{"compound": "alpha-cristobalite SiO2 (101) surface, single silanol coverage 4.9 /nm²", "system": "reaction O-MoOCl3* + H2O → O-MoCl3(OH)2* (addition across a double bond; following O-H* + MoOCl4 → O-MoOCl3* + HCl; the grafted Mo is bonded to one O of the surface), A = 1.63 nm² per surface cell", "method": "transition-state theory on r2SCAN+rVV10", "remark": "not checked against measurements; a higher saddle may lie on the way", "log10 of the surface reaction rate constant in s⁻¹, starting from the adsorbed state, at 400 °C": 0.8}
{"compound": "otherwise Cl-terminated Si(001)-(2×1)", "system": "reaction Ge2H6(g) → Ge2H5* + H* (dissociative adsorption) at the two atoms of one dimer (bare Si and bare Si), in-plane supercell area of 2.36 nm²", "method": "transition-state theory on r2SCAN+rVV10", "remark": "this method missed its lab check on barriers", "base-10 logarithm of the forward reaction rate constant (s⁻¹) from the adsorbed complex at 1000 °C": 11.7}
{"compound": "H-covered Si(001)-2×1, with one Ge atom just under the site", "system": "reaction H* + H* → H2(g) (recombinative desorption) at the two atoms of one dimer (Si-H and Si-H), 2.36 nm² cell", "method": "transition-state theory on ωB97M-V//r2SCAN+rVV10", "remark": "r2SCAN+rVV10 missed its lab check on barriers", "log10 of k in 1/s for the activated step at a temperature of 400 °C": -8.0, "log10 of k in 1/s for the activated step at a temperature of 600 °C": -3.0, "log10 of k in 1/s for the activated step at a temperature of 800 °C": 0.0, "log10 of k in 1/s for the activated step at a temperature of 1000 °C": 2.2}